Simulation summary

| crystal | space group | case | method | volume per atom [Å³/atom] |
|---|---|---|---|---|
| Hg$_2$ClI | I4mm | +2% uniaxial strain along [110] | rev-vdW-DF2 | 32.5 |
| scandium aluminum nitride ScAlN$_2$ | P4/mmm | - | DFT-PBEsol | 9.9 |